Dissolved Zr in W in Pm-3n was studied in optB86b-vdW on r2SCAN geometries (remark: the same calculation in r2SCAN missed its lab check on differences between solutes), where its activation energy for vacancy-mediated diffusion at equilibrium, referenced to the most stable site equals 6.49 eV. Solute Li atoms in Al in No. 225 was studied in RPBE on r2SCAN geometries (remark: the same calculation in r2SCAN missed its lab check on differences between solutes), where its activation energy for vacancy-mediated diffusion at equilibrium, referenced to the most stable site equals 1.23 eV.